DFT results

orthorhombic Ta2SnSe4 (space group Imm2); SevenNet-0 (machine-learned potential); wavenumber of the lowest-lying optical phonon at the Brillouin zone centre (negative if imaginary): 32.36 cm^-1
triclinic C3H6Cl6Si3 (space group P-1), pressurized to 0.5 GPa; rVV10; wavenumber of the lowest-lying optical phonon at the Brillouin zone centre (negative if imaginary): 45.53 cm^-1
Pb2NbN3 (space group C2/c); PET-MAD-S 1.6 (machine-learned potential); wavenumber of the lowest-lying optical phonon at the Brillouin zone centre (negative if imaginary): 33.37 cm^-1
Hf4TiC5 (space group R-3m); PET-OMat-S (machine-learned potential); wavenumber of the lowest-lying optical phonon at the Brillouin zone centre (negative if imaginary): 80.84 cm^-1
orthorhombic Ba7Ga3O2 (space group Cmmm); SevenNet-l3i5 (machine-learned potential); wavenumber of the lowest-lying optical phonon at the Brillouin zone centre (negative if imaginary): 22.47 cm^-1
trigonal Ge3Si2C (space group P3m1); GFN1-xTB (tight binding); wavenumber of the lowest-lying optical phonon at the Brillouin zone centre (negative if imaginary): 51.32 cm^-1
tetragonal CaAgTeF (space group P4/nmm); DFT (PBEsol); wavenumber of the lowest-lying optical phonon at the Brillouin zone centre (negative if imaginary): 55.80 cm^-1
trigonal LiYbAu2P2 (space group P-3m1); DFT (PBEsol); wavenumber of the lowest-lying optical phonon at the Brillouin zone centre (negative if imaginary): 46.69 cm^-1
monoclinic Ba2Au2Te2Se (space group C2/m); PET-OMat-S (machine-learned potential); wavenumber of the lowest-lying optical phonon at the Brillouin zone centre (negative if imaginary): 31.39 cm^-1
hexagonal Li4SrCS (space group P-6m2); MACE-MPA-0 (machine-learned potential); wavenumber of the lowest-lying optical phonon at the Brillouin zone centre (negative if imaginary): -64.11 cm^-1
tetragonal Nb2Fe2In (space group P4/mbm); MACE-MPA-0 (machine-learned potential); wavenumber of the lowest-lying optical phonon at the Brillouin zone centre (negative if imaginary): 66.54 cm^-1
rhombohedral BaPtGe2 (space group R-3m); MACE-MPA-0 (machine-learned potential); wavenumber of the lowest-lying optical phonon at the Brillouin zone centre (negative if imaginary): 74.77 cm^-1
Cs3RbS2 (space group P-4m2); DFT (LDA); wavenumber of the lowest-lying optical phonon at the Brillouin zone centre (negative if imaginary): 39.02 cm^-1
orthorhombic KNa4I5 (space group Immm); PET-OMat-S (machine-learned potential); wavenumber of the lowest-lying optical phonon at the Brillouin zone centre (negative if imaginary): 27.97 cm^-1
monoclinic Co3Pt8 (space group C2/m); EAM (force field); wavenumber of the lowest-lying optical phonon at the Brillouin zone centre (negative if imaginary): 59.09 cm^-1
orthorhombic Ta3MgN (space group Cmcm); MACE-MPA-0 (machine-learned potential); wavenumber of the lowest-lying optical phonon at the Brillouin zone centre (negative if imaginary): 57.95 cm^-1